Computed values

At the r²SCAN+rVV10 level, PtIn2SnO6 in No. 146 shows a density of states within about 0.2 eV of the Fermi level of 0.404 states/eV per atom.
According to DFT (LDA), RuIn2 in Fddd has a density of states within about 0.2 eV of the Fermi level of 0.126 states/eV per atom.
At the rMGGAC level, antiperovskite FeCo3N (-1.2% uniaxial strain along [110]) shows a density of states within about 0.2 eV of the Fermi level of 0.560 states/eV per atom, a spin polarisation near the Fermi level of -80.88 % and a largest spin moment on one atom of 3.282 μB.
At the SCAN level, LaZrAgN in Cmcm shows a density of states within about 0.2 eV of the Fermi level of 0.548 states/eV per atom.
At the AM05 level, ZnSe in No. 225 (at 8 GPa) shows a density of states within about 0.2 eV of the Fermi level of 0.328 states/eV per atom and a mean Fermi velocity of 5.162 10⁵ m/s.
According to DFT-PBEsol, Ag3Zn in No. 225 (on the lattice of Li3Zn) has a density of states within about 0.2 eV of the Fermi level of 0.274 states/eV per atom, a mean Fermi velocity of 13.60 10⁵ m/s, an elastic constant C11 of 117.3 GPa, an elastic constant C12 of 123.1 GPa and an elastic constant C44 of 56.15 GPa.
According to DFT (LDA), HfTaGe in No. 129 (at 2.5 GPa) has a density of states within about 0.2 eV of the Fermi level of 0.352 states/eV per atom.
According to DFT (LDA), Hf2Mn3Ir in R-3m (spins up-up-down) has a density of states within about 0.2 eV of the Fermi level of 1.274 states/eV per atom, a spin polarisation near the Fermi level of -1.08 % and a largest spin moment on one atom of 0.806 μB.
According to OFR2, NpAsS in No. 129 has a density of states within about 0.2 eV of the Fermi level of 1.069 states/eV per atom, a spin polarisation near the Fermi level of 81.70 % and a largest spin moment on one atom of 3.599 μB.
According to DFT-HSE06, Y2Hf3N4 in No. 164 (on the lattice of Sc2Hf3N4) (remark: doubtful) has a density of states within about 0.2 eV of the Fermi level of 0.223 states/eV per atom.
According to DFT-r2SCAN, Y2Zr6SO in No. 225 (on the lattice of Sc2Zr6SO) has a density of states within about 0.2 eV of the Fermi level of 0.595 states/eV per atom.
According to SCAN, WNi7 in P-6m2 has a density of states within about 0.2 eV of the Fermi level of 0.945 states/eV per atom.
At the r²SCAN+D3(BJ) level, hexagonal GaTe in No. 194 (at 8 GPa) shows a density of states within about 0.2 eV of the Fermi level of 0.018 states/eV per atom.
According to DFT-HSE06, SnMoTe4 in No. 8 has a density of states within about 0.2 eV of the Fermi level of 0.389 states/eV per atom.
At the DFT-HSE06 level, Rh3Tl4 in No. 166 shows a density of states within about 0.2 eV of the Fermi level of 0.573 states/eV per atom.
At the AM05 level, Ni3Ga in No. 139 shows a density of states within about 0.2 eV of the Fermi level of 1.288 states/eV per atom and a mean Fermi velocity of 1.830 10⁵ m/s.
At the WC level, AuPd2CuSn2 in No. 156 (+0.5% uniaxial strain along [1-100]) shows a density of states within about 0.2 eV of the Fermi level of 0.334 states/eV per atom.
According to DFT-r2SCAN, SrZnSn2 in No. 63 (on the lattice of SrAuSn2) has a density of states within about 0.2 eV of the Fermi level of 0.299 states/eV per atom.
According to DFT-PBEsol, CuAu2Sb in No. 47 (remark: doubtful) has a density of states within about 0.2 eV of the Fermi level of 0.383 states/eV per atom and a mean Fermi velocity of 9.362 10⁵ m/s.
At the DFT-r2SCAN level, Ni3Pb4 in No. 166 shows a density of states within about 0.2 eV of the Fermi level of 0.502 states/eV per atom.
At the DFT-PBEsol level, Na5CuN2 in No. 139 (+1% uniaxial strain along [001]) shows a density of states within about 0.2 eV of the Fermi level of 0.431 states/eV per atom, an energy relative to the unstrained cell of 0.649 meV/atom and a uniaxial stress, positive in tension of 1.057 GPa.
According to optB88-vdW, Hf3S4Te2 in No. 12 has a density of states within about 0.2 eV of the Fermi level of 0.130 states/eV per atom.
At the DFT-PBEsol level, gamma-TiAl in No. 123 (+3% shear strain between [110] and [001]) shows a density of states within about 0.2 eV of the Fermi level of 0.915 states/eV per atom, a mean Fermi velocity of 3.659 10⁵ m/s, an energy relative to the unstrained cell of 5.346 meV/atom and a shear stress of 3.612 GPa.
According to DFT-r2SCAN, Zr4PbSiN2 in No. 10 has a density of states within about 0.2 eV of the Fermi level of 0.384 states/eV per atom, a shear modulus (Hill average) of 64.04 GPa, a Young's modulus (Hill average) of 167.7 GPa, a Poisson's ratio (Hill average) of 0.309, a longitudinal speed of sound in a polycrystal of 5.490 km/s and a transverse speed of sound in a polycrystal of 2.887 km/s.